DFT results

* tetragonal SrPt2ZnCd (I-4m2): DFT (r2SCAN) density 10.25 g/cc, average nearest-neighbor distance 2.766 Å, unit-cell edge length a 4.257 Å, c 11.72 Å, Cd-site bond length averaged over the 8 nearest neighbours 2.847 Å